Crystal	System	Method	Remark	Result
amorphous Al2O3 with 7.2 OH per nm²	reaction O-H* + MoO2Cl2 → O-MoO2Cl* + HCl at a full inhibitor layer of 1,2,4-triazole (bound by triazole + OH* → C2H2N3* + H2O; 2.7 per nm²), 1.11 nm² cell, gas at 10 Pa	transition-state theory on optB88-vdW//r2SCAN+rVV10	not checked against measurements; from a constrained structure, not a true saddle; one patch of a glass that a learned potential made; the slab has a lower form; with estimated vibrations	activation energy of the reaction from the adsorbed state, from the local Arrhenius slope at 400 °C 0.98 eV; log10[k(400 °C)/s⁻¹] for the adsorbed precursor state reacting 5.9; log10 of the rate constant of the reverse reaction in s⁻¹ at 400 °C 10.8; log10 of the probability of reaction per gas-surface collision at 400 °C -2.3
hydroxylated monoclinic ZrO2(-111), with 4.5 bridging OH per nm²	reaction [C4H9S]* + Ru(tmm)(CO)3 → [C4H9S]Ru(tmm)(CO)2* + CO (Ru(tmm)(CO)3 = tricarbonyl(trimethylenemethane)ruthenium) at a full inhibitor layer of butanethiol (bound by BuSH + OH* → C4H9S* + H2O; 3.0 per nm²), less one molecule per cell,, 1.33 nm² cell, gas at 10 Pa	transition-state theory on rev-vdW-DF2//r2SCAN+rVV10	not checked against measurements; an unconfirmed saddle; with estimated vibrations	activation energy of the reaction from the adsorbed state, from the local Arrhenius slope at 250 °C 1.68 eV; log10[k(250 °C)/s⁻¹] for the adsorbed precursor state reacting -3.1; log10 of the rate constant of the reverse reaction in s⁻¹ at 250 °C 5.6; log10 of the probability of reaction per gas-surface collision at 250 °C -13.7
bare Ru(0001)	reaction HfCp(NMe2)3 → C11H22HfN3* + H* (by C-H scission; HfCp(NMe2)3 = (cyclopentadienyl)tris(dimethylamido)hafnium) at a full inhibitor layer of bis(dimethylamino)dimethylsilane (bound by SiMe2(NMe2)2 → SiC6H17N2* + ½ H2; 1.9 per nm²), 1.57 nm² cell, gas at 10 Pa	transition-state theory on optB88-vdW//r2SCAN+rVV10	not checked against measurements; an unconfirmed saddle; the inhibitors move aside, over an unknown barrier; with estimated vibrations	activation energy of the reaction from the adsorbed state, from the local Arrhenius slope at 250 °C 1.03 eV; log10[k(250 °C)/s⁻¹] for the adsorbed precursor state reacting -1.5; log10 of the rate constant of the reverse reaction in s⁻¹ at 250 °C 7.6; log10 of the probability of reaction per gas-surface collision at 250 °C -12.5
bare tungsten(110)	reaction HfCp(NMe2)3 → C11H22HfN3* + H* (by C-H scission; HfCp(NMe2)3 = (cyclopentadienyl)tris(dimethylamido)hafnium) at a full inhibitor layer of isopropanol (bound by iPrOH → C3H7O* + ½ H2; 4.0 per nm²), less one molecule per cell,, 1.48 nm² slab cell, gas phase at 10 Pa	transition-state theory on rev-vdW-DF2//r2SCAN+rVV10	not checked against measurements; an unconfirmed saddle; with estimated vibrations	activation energy of the reaction from the adsorbed state, from the local Arrhenius slope at 250 °C 0.93 eV; log10[k(250 °C)/s⁻¹] for the adsorbed precursor state reacting -0.8; log10 of the probability of reaction per gas-surface collision at 250 °C -14.9